With MS1, we obtain for a neutral niobium-on-tantalum antisite defect (site 2 of 2) in triclinic ordered Ta$_{0.375}$Nb$_{0.625}$P (space group P1) (32-atom supercell, referenced to the pure elements) (remark: doubtful: it includes the strain energy of another functional's geometry) an E$_{form}$ of -0.2 eV.
Calculations on a sheet of Sn2S3Te (space group Pmc21) (1 layer) with HSE06+D3(BJ) (remark: doubtful: it includes the strain energy of another functional's geometry) yield a ΔH$_f$ of -0.3 eV per atom.
With PBEsol, we obtain for tetragonal Zr$_4$MnRh$_3$(110) surface (space group P4/mmm) (6.8 Å thick film) an E$_{vac}$ − E$_F$ of 4.0 eV.
With HISS, we obtain for orthorhombic ordered Mg$_{0.5}$Zn$_{0.5}$S(010) surface (space group Pnma) (3.7 Å thick film) (remark: doubtful: the cells may differ in a second way, such as a distortion that only some of them made, so their differences needn't come from the stated change) an electron affinity of 2.8 eV.
Calculations on AlGeO3 (space group P-31m) with r2SCAN yield an elastic constant C$_{33}$ of 216.5 GPa, an elastic constant C$_{44}$ of 46.30 GPa, a Poisson's ratio (Hill) of 0.277, a longitudinal sound velocity v$_l$ (polycrystalline) of 7.704 km s⁻¹, a polycrystalline transverse sound velocity of 4.279 km s⁻¹ and a Debye temperature derived from elastic moduli of 625.8 K.
Calculations on a selenium-for-sulfur substitution in tetragonal Mg$_2$CuGaS$_4$ (space group I$\bar{4}$2m) (1/16 substitution) with HSE06 yield a computed max. energy gap near E$_F$ of 2.920 eV and a computed ε(lowest unoccupied) − ε(highest occupied) of 2.920 eV.
Experimentally, CdAs2 (I4122) has a band gap of 1.0 eV (298 K). Calculations on CdAs2 (space group I4122) with rMS-RPBEl yield a computed max. energy gap near E$_F$ of 0.374 eV and a computed ε(lowest unoccupied) − ε(highest occupied) of 0.374 eV.
With HSE06, we obtain for orthorhombic WCoPt (space group Imm2) a DOS within ~0.2 eV of E$_F$ of 0.463 states/eV per atom and an average electron speed at the Fermi level of 6.475 10⁵ m/s.
With vdW-DF-C09, we obtain for neutral interstitial copper in trigonal F6NaRhSr (space group P312) (27-atom cell, chemical potentials of the pure elements) (remark: doubtful: it includes the strain energy of another functional's geometry) an E$_{form}$ of 2.2 eV.
Calculations on W substituting for Ga in zinc-blende GaN (space group F-43m) (1 in 16) with PBEsol yield an energy of substitution of 4.3 eV.
Calculations on orthorhombic CrRu$_2$(010) surface (space group Pnma) (6.0 Å thick film) with vdW-DF2 (remark: doubtful: it includes the strain energy of another functional's geometry) yield a surface energy per unit area of 2.0 J/m².
Calculations on tetragonal CaAu$_2$Si$_2$(100) surface (space group I4/mmm) (6.5 Å thick film) with PBEsol+D3(BJ) (remark: doubtful) yield a DOS within ~0.2 eV of E$_F$ of 0.372 states/eV per atom.
Calculations on a manganese-for-copper substitution (site 2 of 3) in trigonal Co$_6$NiCu$_3$ (space group P3m1) (x_Mn = 16.7%) with r2SCAN yield a DOS within ~0.4 eV of E$_F$ of 0.780 states/eV per atom, a spin polarization near E$_F$ of -54.13 %, a total magnetic moment per cell of 25.44 Bohr magnetons and a highest spin magnetic moment among all atomic sites of 2.996 Bohr magnetons.
Calculations on Y substituting for Sr in SrPtPd2As (space group C2/m) (1 in 6) with OFR2 (remark: doubtful: it includes the strain energy of another functional's geometry) yield an energy of substitution of -0.7 eV.
With r2SCAN, we obtain for tetragonal AgSn$_4$Sb$_5$ (space group I4/mmm) a DOS within ~0.2 eV of E$_F$ of 0.491 states/eV per atom.
Calculations on the (100) surface of Fe2B (space group I4/mcm) (7.5 Å film) with r2SCAN (remark: doubtful) yield a surface energy per unit area of 3.4 J/m².
With HSE06, we obtain for orthorhombic Ba$_2$CuZn(010) surface (space group Amm2) (14.0 Å thick film) (remark: doubtful: it includes the strain energy of another functional's geometry) a surface energy per unit area of 0.4 J/m².
With r2SCAN+rVV10, we obtain for a germanium-for-manganese substitution in B2 NiMn (1/16 substitution) a DOS within ~0.4 eV of E$_F$ of 0.519 states/eV per atom, a spin polarization near E$_F$ of -41.65 %, a total magnetic moment per cell of 72.21 Bohr magnetons and a highest spin magnetic moment among all atomic sites of 3.878 Bohr magnetons.
Calculations on an iron-for-nickel substitution in monoclinic Pd$_3$Ni (space group C2/m) (1/8 substitution) with PBEsol yield an energy of substitution of -0.6 eV.
Calculations on hexagonal TiGa$_6$ (space group P6$_3$/mmc) with LDA yield a DOS within ~0.4 eV of E$_F$ of 0.410 states/eV per atom.
Calculations on orthorhombic TiCu$_4$(100) surface (space group Pnma) (6.7 Å thick film) with HISS yield a DOS within ~0.4 eV of E$_F$ of 0.362 states/eV per atom.
Calculations on rhombohedral Ti$_4$Bi$_3$Sb (space group R3) with HSE06 yield a ΔH$_f$ of -0.3 eV per atom.
Calculations on orthorhombic MgP$_2$ (space group Cmce) with HSE06 yield a unit-cell edge length a of 7.425 Å, a b of 8.327 Å and a cell length c of 10.85 Å.
With r2SCAN, we obtain for tetragonal TiRh$_5$Zn$_2$ (space group I4/mmm) a unit-cell edge length a of 3.949 Å and a cell length c of 14.03 Å.